First-principles data

formula & symmetry & method & pressure coefficient of the highest-frequency mode [cm-1/GPa] & Grüneisen parameter γ$_i$ of the highest-wavenumber mode & lowest mode Grüneisen constant from 50 cm-1 upwards & K$_0$ [GPa] \\
\hline
orthorhombic ZrNiGe & Pnma & DFT-r2SCAN & 3.2 & 1.86 & 1.1 & 162 \\